DFT results

r2SCAN+rVV10 run on TlAgHgBr4 in P21/m finished: band centre from the valence band top (filled shells, Hg 5d) = -6.16 eV, electrons per atom (filled shells, Br 4p) = 5.5, band centre from the valence band top (filled shells, Br 4p) = -1.88 eV
DFT-r2SCAN run on B₂InRu₅Y₂ in P4/mbm finished: wavelength (dip in reflectance) = 520 nm, reflectance (dip in reflectance) = 37 %
r2SCAN+U run on CoLi₄O₆Si in C2 finished: hole mass (along [101]) = 1.2 m_e, hole mass (along b) = 2.6 m_e, hole mass (at 3° from [10−1]) = 12 m_e
DFT-HSE06 run on CuZnP in P3m1 finished: theoretical band gap = 0.0 eV
r2SCAN+rVV10 run on Cl₂F₄LiRu in P4̄2₁m finished: mean Bader basin volume (Li) = 3.1 Å³, mean Bader basin volume (Ru) = 10.3 Å³, mean Bader basin volume (Cl) = 25.3 Å³, mean Bader basin volume (F) = 13.6 Å³
r2SCAN+rVV10 shifted to the HSE06 gap run on H₂₄Li₂N₈Te₂ in P1̄ finished: theoretical onset above band gap = 0.10 eV, onset of direct absorption at 10 per μm = 4.89 eV, direct absorption at 589 nm = 0.00 per μm, efficiency of an ideal solar cell 0.5 μm thick by direct absorption = 7.0 %
DFT-r2SCAN run on Cr₅Ir₆V in Immm finished: plasma frequency = 3.68 eV, rms Fermi velocity = 2.79 ×10⁵ m/s, resistivity times mean free path = 11.3 ×10⁻¹⁶ Ω m², lowest plasma frequency = 3.10 eV, highest plasma frequency = 4.46 eV, resistivity times mean free path along best axis = 7.80 ×10⁻¹⁶ Ω m²
DFT-r2SCAN run on NiPt₄Si₃Sr₂ in P4̄m2 finished: states at the Fermi level per eV per atom of its element (Sr 4d) = 0.36, states at the Fermi level per eV per atom of its element (Ni 3d) = 0.89, states at the Fermi level per eV per atom of its element (Pt 5d) = 0.34, states at the Fermi level per eV per atom of its element (Si 3p) = 0.49
r2SCAN+SOC run on H₈IrLaLi₂ in P3̄ finished: valence spin splitting = 0.00 meV, valence spin splitting coefficient α = 0.00 eV Å, conduction spin splitting = 0.00 meV, conduction spin splitting coefficient α = 0.00 eV Å
DFT-r2SCAN run on CaCrNiP₂ in I4̄m2 finished: nearest neighbours (Cr–P) = 2.29 Å, nearest neighbours (Ni–P) = 2.29 Å, nearest neighbours (Ca–P) = 3.10 Å
DFT-r2SCAN run on Ga₂S₂Se₂Zn in P1 finished: elastic constant (C11) = 69.2 GPa, elastic constant (C12) = 33.0 GPa, elastic constant (C13) = 37.2 GPa, elastic constant (C22) = 70.9 GPa, elastic constant (C23) = 37.5 GPa, elastic constant (C33) = 76.5 GPa
DFT-HSE06 run on AgHfF6 in Fm-3m finished: sizes of the largest moments within atomic spheres (Ag) = 0.69 μB